- zinc-blende SiGe in F-43m, B on Ge's site next to Sb on Si's site, an ordered alloy: r2SCAN pairing energy for B_Ge[−] + Sb_Si[+] -> (B_Ge–Sb_Si)[0] (isolated defects minus complex) 0.47 eV
- xenotime TbPO4, point defect Mg_Tb, under the most favorable growth conditions for the defect: r2SCAN with HSE06 band edges (remark: further charges may be stable) formation energy ΔE_f with the Fermi level at the center of the bandgap -0.33 eV
- ScAlCO in P63mc, (10-10) face, top layer a half layer of Al2O2, then ScC, from the bulk band edges: HSE06 VBM depth below vacuum 4.41 eV
- GaO in P41212, (001) face, top layer Ga, then O, from the bulk band edges: r2SCAN VBM depth below vacuum 6.08 eV
- LiSr2ReN4 in P21/m: r2SCAN energy above the convex hull 0.0 meV atom⁻¹, cohesive energy 5.01 eV atom⁻¹, crystal density 5.92 g/cm3, formation energy per atom including spin-orbit coupling -1.016 eV atom⁻¹
- GaSe2 in P1, point defect F_Se, 1a position (0.4, 0.49, 0.43), optimal growth conditions for forming this defect: r2SCAN+rVV10 with HSE06 band edges formation energy in the -1 charge state with the Fermi level at the valence band maximum 1.13 eV
- La3CuGeS7 in P63: r2SCAN with HSE06 band edges p-type doping limit above the VBM 0.00 eV, n-type doping limit below the CBM 0.55 eV
- Ba4Ir3O10 in P21/c, neutral O vacancy, site 4e at 0.47 0.15 0.73, O-rich: r2SCAN formation energy without structural relaxation 3.67 eV, total moment difference (final − initial) 0.0 μ_B